DFT results

orthorhombic Ca₃MgO₄ [Cmmm] by TPSSh → theoretical widest band gap in the vicinity of the Fermi level 4.967 eV, theoretical energy of the lowest unoccupied state relative to the highest occupied state 4.967 eV